We ran one-shot HSE06 on r2SCAN+rVV10 orbitals and geometries on a Pca2_1 ZrO2 (010) slab in vacuum (6 cation layers) (polar axis along c, 2 O per surface replaced by 2 F each, per 27 Å² cell) (remark: not checked against measurements; the bare film is only metastable; it may have no barrier to the lower form; only metastable) and found that its energy change from the bare film (per O replaced by 2 F, taking up HF and giving off H2O, negative if favorable) is -2.294 eV and its change in ionisation energy from the bare film (from the bulk band edge, mean of both faces) is 1.19 eV. When gaseous WF3Cl2 (name: dichlorotrifluorotungsten) is calculated with binary-encounter-Bethe (BEB) theory on G0W0 levels//ωB97X-D3(BJ) (remark: not checked against measurements), the electron-impact ionization rate coefficient (Maxwellian electrons, kT = 2 eV) is 1.8e-16 m³/s, the electron-impact ionization rate coefficient (Maxwellian electrons, kT = 3 eV) is 1.8e-15 m³/s, the electron-impact ionization rate coefficient (Maxwellian electrons, kT = 5 eV) is 1.4e-14 m³/s and the electron-impact ionization rate coefficient (Maxwellian electrons, kT = 10 eV) is 8.2e-14 m³/s. When a Mn interstitial (Mn_i) in RuSi (Pm-3m, #221) is calculated with DFT-r2SCAN (remark: not checked against measurements; it pushes an atom of Si off its site), the solution energy (against bulk Mn) is 6.36 eV. When a free-standing 0.65 nm diameter [111] nanowire of TaN (Fm-3m) (24 atoms per repeat, as Ta12N12) is calculated with PBEsol on rescaled r2SCAN geometries (remark: partly reconstructed from the ideal cut; functionals differ widely on its moments), the largest atomic magnetic moment is 0.00 μB. When water attack on cluster-modeled InP (In(OH)2(H2O)-PH2) with In-P bond rupture in aqueous solution (3 extra explicit H2O, pure water, hydrolysis reaction) is calculated with ωB97M-V/C-PCM//B3LYP-D4 (remark: this method missed its lab check; the change with temperature is unreliable; the metal has fewer neighbors than in many solids, so may react far more easily than its film; the metal may hold too few waters; ωB97M-V's barriers on metals are below measured ones), the log10 of the Eyring rate per bond in s⁻¹ (80 °C, in pure water) is -2.7 and the log10 of the Eyring rate per bond in s⁻¹ (160 °C, in pure water) is 0.1. When the etch step (*Ge)2(*GeF)GeF + H2O(g) → (*Ge)2(*GeF)Ge(OH) + HF(g) (H2O replacing F) on Ge(100)-(2×1), with one F on each dimer atom (1.28 nm² cell) is calculated with r2SCAN+rVV10 (remark: its k-points omit Γ, so the gap may be too wide), the highest occupied level of the slab (before the step, relative to vacuum) is -7.30 eV, the lowest unoccupied level of the slab (before the step, relative to vacuum) is -5.94 eV and the highest occupied level of the slab (after the step, with any gaseous product gone, relative to vacuum) is -6.94 eV. We ran DFT-r2SCAN on an In atom (bonded to 5 O at 2.07 to 2.13 Å) in In-Ga-O in the amorphous phase (In:Ga at. ratio 2:1) (defect-free, melt-quenched sample 8) (remark: such values missed their lab check, which had only other elements; a learned potential made the glass; the sign means little, as η is near 1) and found that its quadrupole coupling C_Q of ¹¹⁵In is 149 MHz and its field-gradient asymmetry η is 0.91. We ran HSE06+rVV10 on r2SCAN+rVV10 geometries on one In atom on free-standing pristine monolayer h-BN, at 4% biaxial tension (remark: not checked against measurements) and found that its barrier to pass through the sheet from where it lands is 7.84 eV. When the band of the O-H stretch of weakly hydrogen-bonded OH bonded to Hf and two La (one mode per cell) at the reacting site before the step O-HfCl3* + H2O → O-HfCl2(OH)* + HCl (earlier: HfCl4 binds at O-H and loses Cl as HCl) on hydroxyl-terminated hexagonal La2O3(0001) with a surface OH density of 10.0 nm⁻² (in-plane cell area of 1.2 nm²) is calculated with rev-vdW-DF2 (remark: such values missed their lab check in r2SCAN+rVV10; one of several forms of this termination), the harmonic wavenumber is 3561 cm-1. We ran HSE06 ΔSCF on r2SCAN+rVV10 geometries on a C atom (bonded to 3 H and Al; one of 2 alike) of intact adsorbed AlMe2Cl on β-Si3N4(0001) surface with 6.0 F and 6.0 NH per nm² (surface coverage 0.67 nm⁻²) (remark: not checked against measurements) and found that its core-level C 1s binding-energy shift (relative to C bonded to 3 H and Al in gaseous AlMe2Cl) is -1.42 eV. When 3C-SiC (F-43m) with In on 6.25% of the C sites (3.0×10²¹ cm⁻³) (periodic array of neutral dopants, at the undoped r2SCAN lattice, no spin-orbit coupling) is calculated with TASK on r2SCAN geometries (remark: not checked against measurements; the valence band edge is ill-defined), the calculated mean energy of the lowest majority-spin impurity band in the gap (above the valence band edge) is 1.15 eV, the calculated bottom of the lowest majority-spin impurity band in the gap (above the valence band edge) is 0.92 eV, the calculated top of the lowest majority-spin impurity band in the gap (above the valence band edge) is 1.67 eV, the filling of the lowest majority-spin impurity band in the gap is 100 %, the share on In of the lowest majority-spin impurity band in the gap is 31 % and the share on In's neighbors of the lowest majority-spin impurity band in the gap is 26 %. We ran DFT-r2SCAN on O trapped at a vacancy of N in V2N (P-31m, #162) (lowest in energy of the symmetry-distinct N sites, O–V coordination number 6) (remark: rough, from a coarse k-mesh) and found that its relaxation volume is 0.2 Å³. When adsorbed atomic F on the (111) surface of Co (Fm-3m, #225) (F in a mid-terrace hcp site on unreconstructed vicinal (332), coordinated to 3 terrace Co, close-packed B-type steps (triangular microfacet), terrace width 11.3 Å, one F per 7.3 Å of step) is calculated with DFT-PBEsol (remark: converged only to about 0.04 eV), the change in the work function from the clean surface's is 0.08 eV. We ran r2SCAN+rVV10//rev-vdW-DF2 on the reaction Ir(hfac)(CO)2* → Ir(CF3C(O)CC(CF3)O)(CO)2* + H* on Ir(211) precovered with 7.7 NH per nm² (1.82 nm² cell, hfac: hexafluoroacetylacetonate) (remark: the same calculation in rev-vdW-DF2 missed its lab check on clean surfaces' barriers; the barrier may be far too high, as the path may not begin at the reactant's lowest pose) and found that its energy of the transition state relative to the gas-phase reactant is -0.83 eV. We ran DFT-PBEsol on a single Ni adatom on a bare wurtzite ZnO (10-10) slab (non-reacted adsorption configuration) (remark: the same calculation in r2SCAN+rVV10 missed its lab check; the intact adatom is only metastable) and found that its binding energy against the free atom (positive if bound) is 2.85 eV. When an ordered monolayer of the phosphonic acid C6H2F5O3P (R-PO(OH)2 → RPO3H* + ½ H2, R = pentafluorophenyl) on bare Au(111) (2.75 molecules per nm², 1 per cell) is calculated with r2SCAN+rVV10 on rev-vdW-DF2 geometries (remark: this kind of calculation missed its lab check; such changes were mostly too negative; without the herringbone reconstruction), the change in work function on coating is 0.65 eV. We ran r2SCAN+rVV10 on a gain peak (mostly the antisymmetric N-C stretch of CH3 bonded to N) in the infrared difference spectrum (after less before, reacting groups only, field normal to the surface, 20 cm-1 line width) of the step Ta(NMe2)5 → Ta(NMe2)4* + NMe2* on Ru(0001) with no preadsorbed species (in-plane cell area of 1.0 nm²) (remark: such values missed their lab check in r2SCAN+rVV10; the product may have lower forms) and found that its harmonic wavenumber is 1151 cm-1. We ran r2SCAN on HSE06 geometries on the Cd–Al complex (Cd_Ga–Al_Ga) in α-GaN (charge 0, spin 1/2, about Cs symmetry, nucleus: Ga with 4 N at 1.92 to 1.96 Å, 5.16 Å from the atom with the most spin, mean of 2 alike) (remark: the isotropic part lacks core polarization; in a test radical the isotropic part was over 25% off the all-electron value) and found that its isotropic ⁶⁹Ga hyperfine coupling a is -19.5 MHz and its axial ⁶⁹Ga hyperfine coupling b (A∥ = a + 2b) is 2.58 MHz. When cation-codoped polar orthorhombic HfO2 containing Sc (9.38% of cation sites) and V (9.38% of cation sites) (σ = 0, single SQS configuration, Hf26Sc3V3O64) is calculated with r2SCAN+rVV10, the mean Born effective charge of Sc is 4.07 e, the mean Born effective charge of Hf is 5.27 e, the mean Born effective charge of V is 5.61 e and the mean Born effective charge of O is -2.60 e. When the reaction NH2* + O* → NH* + OH* on Si/Ti-terminated C54-TiSi2(131) (axes a < b < c) is calculated with rev-vdW-DF2 (remark: this method missed its lab check; a much lower path may exist), the activation barrier from the separately adsorbed reactants is 1.44 eV. We ran DFT-r2SCAN on the vacancy–Na complex (v_O–Na_Mg) in periclase (MgO) (charge -1, atom: Na with 5 O at 2.22 to 2.24 Å, part of the defect) (remark: leaves out electrons in basins with no nucleus) and found that its Bader charge of Na (ground state) is 0.80 e. We ran transition-state theory on HSE06-D3(BJ)//r2SCAN+rVV10 with a ωB97M-V cluster correction on the reaction O-H* + SnCl4 → O-SnCl3* + HCl (first ligand exchange) on α-cristobalite SiO2(101) with 4.9 single silanols per nm² (1.63 nm² cell) (remark: r2SCAN+rVV10 missed its lab check on barriers) and found that its log10 of the rate of crossing the barrier in s⁻¹ (from the gas at 1 Torr, per free site, 100 °C) is -2.6, its log10 of the rate of crossing the barrier in s⁻¹ (from the gas at 1 Torr, per free site, 200 °C) is -2.0, its log10 of the rate of crossing the barrier in s⁻¹ (from the gas at 1 Torr, per free site, 300 °C) is -1.6, its log10 of the rate of crossing the barrier in s⁻¹ (from the gas at 1 Torr, per free site, 400 °C) is -1.2, its log10 of the rate constant of crossing the barrier in s⁻¹ (from the adsorbed state, 100 °C) is 0.6 and its log10 of the rate constant of crossing the barrier in s⁻¹ (from the adsorbed state, 200 °C) is 3.0. When HCOOH* decomposition to COOH* + H* over Rh(211) in the presence of coadsorbed ethylcyclopentadienyl (EtCp) at 1.7 nm⁻² (in-plane cell area 1.78 nm²) is calculated with optB88-vdW//rev-vdW-DF2 (remark: the same calculation in rev-vdW-DF2 missed its lab check on clean surfaces' barriers; the clean surface's cell may differ in width), the energy of the transition state less that on the clean surface, both relative to the gas is -0.02 eV. When the reaction Ti(N(CH3)2)2Cl2* → Ti(N(CH3)2)Cl2* + N(CH3)2* on Al-terminated Al3Ti(110) precovered with 17.1 Al per nm² (in-plane cell area 1.4 nm²) is calculated with RPBE//rev-vdW-DF2 (remark: no saddle was found on the path), the energy of the proposed path's top relative to the gas-phase reactant is 1.07 eV and the energy of the proposed path's top less that on the clean surface, both relative to the gas is 0.71 eV. When dissolved K in HfN (Fm-3m, #225) (rich limits from the elemental reference phases or the onset of spontaneous vacancy formation, neglecting secondary compound phases) is calculated with PBEsol on r2SCAN geometries (remark: the same calculation in r2SCAN missed its lab check), the equilibrium activation energy of diffusion by Hf vacancies, from its most stable site (Hf-rich) is 6.40 eV and the equilibrium activation energy of diffusion by Hf vacancies, from its most stable site (N-rich) is 4.50 eV. We ran BEEF-vdW on rev-vdW-DF2 geometries on an ordered monolayer of the sulfonic acid C6H6O3S (R-SO3H → RSO3* + ½ H2, R = phenyl) on bare (100)-oriented copper surface (surface density 5.26 molecules per nm², 2 in each cell) (remark: not checked against measurements) and found that its reaction energy per molecule (from the uncoated surface and the gas, negative if favourable) is -0.71 eV and its work function of the uncoated surface is 4.74 eV. When one adsorbed bismuth atom at a step with a triangular microfacet (B type) on the (111) surface of platinum is calculated with r2SCAN+rVV10 (remark: this method missed its lab check on barriers; the slab's magnetism may be an artefact), the hopping barrier on the upper terrace is 0.274 eV, the hopping barrier along the step's foot is 0.593 eV, the barrier for descending the step by a hop, from its upper edge is 0.592 eV, the Ehrlich-Schwoebel barrier by a hop (descent saddle less terrace saddle) is 0.401 eV, the barrier for descending the step by exchange, from its upper edge is 0.677 eV and the Ehrlich-Schwoebel barrier by exchange (descent saddle less terrace saddle) is 0.487 eV. We ran r2SCAN-D4/SMD//B3LYP-D4 on the aqueous cleavage of the B-O bond of [BF3-OH]⁻ by HF with H3O⁺ (direct mechanism with no adduct intermediate, 3 additional explicit waters, preformed etchant complex at 1 mol/L) (remark: this method missed its lab check) and found that its Gibbs energy of the reactant complex relative to the separated reactants (25 °C) is -7.2 kJ/mol. When the reaction NiCp2* → Ni(Cp)* + (Cp)* on Ni/Si-terminated NiSi(111) precovered with 1.3 (Cp) per nm² (in-plane cell area 1.54 nm²) is calculated with r2SCAN+rVV10//rev-vdW-DF2 (remark: the same calculation in rev-vdW-DF2 missed its lab check on clean surfaces' barriers; the saddle is mainly another motion than the bond's breaking; the clean surface's value is doubtful), the energy of the transition state less that on the clean surface, both relative to the gas is 0.01 eV. When one impact of a neutral 25 eV Ar atom on fluorinated monoclinic HfO2(-111), with 18.3 F per nm², after adding 3.1 HF per nm² (incident along the normal, aimed at a point 0.1 Å from the highest Hf atom, on a line that passes 0.82 Å from F 1.7 Å above the top and 0.10 Å from Hf at the top, slab at 0 K, at the moment of the greatest force on the projectile) is calculated with PBEsol on r2SCAN geometries (remark: not checked against measurements; one trajectory, not a mean), the potential energy (relative to the slab at rest and the projectile far away) is 6.60 eV. When one Br atom on defective freestanding ML 1H-WS2 (single S vacancy in the top plane) is calculated with RPBE-D3(0) on r2SCAN+rVV10 geometries (remark: barely checked against measurements), the energy relative to an adatom on the pristine sheet (at its deepest site) is -1.26 eV. When substitutional oxygen on the carbon site in the vicinity of the polar-face 4H-SiC/SiO2 interface (6.2 Å into the 4H-SiC from interface 2, the C face, (000-1), of 4H-SiC against SiO2, at a site bonded to 4 Si, Fermi level at the VBM of 4H-SiC, against O2 molecules and graphite) is calculated with HISS (remark: one site in one model; not checked against measurements), the formation energy (charge +2) is -4.77 eV, the formation energy (charge +1) is -2.38 eV and the formation energy (charge 0) is 0.40 eV.